| crystal | space group | system | functional | remark | result |
|---|---|---|---|---|---|
| monoclinic SiSSe | P2_1/c, #14 | under uniaxial strain of -2% in the [001] direction | HSE06+D3 | - | maximum first-shell bond length around sulfur 2.134 Å; average transverse strain 0.612 % |
| rhombohedral Zr4InGaC2 | R-3m, #166 | - | r²SCAN+SOC | doubtful: it includes the strain energy of another functional's geometry | E_f -0.9 eV per atom |
| triclinic C8H12P4 | P-1, #2 | 1.5 GPa | rVV10 | - | calculated direct band gap 1.917 eV |
| monoclinic Cs2BaSn2Te4 | C2/m, #12 | - | r2SCAN | - | electron effective mass m* 0.28 m₀ |